DFT results

## Ba2ZrTiO6 [P4/mmm], +3% uniaxial strain along [110], other dimensions held
PBEsol results
remark: doubtful
hole effective mass (harmonic mean over directions): 1.297 m0